## tetragonal In3AuSb4 [#121]
PBEsol results
volume: 33.1 Å³ per atom

## monoclinic Ra4Sr2Se3S3 [#5]
PBEsol results
shear modulus (Hill average): 23.58 GPa
Young's modulus (Hill average): 59.50 GPa
highest zone-centre vibration of the computed cell: 205.8 cm⁻¹
energy of mixing from Ra2SrS3 and Ra2SrSe3 in the Immm structure: 6.158 meV/atom
Poisson's ratio (Hill average): 0.262
longitudinal speed of sound in a polycrystal: 3.552 km/s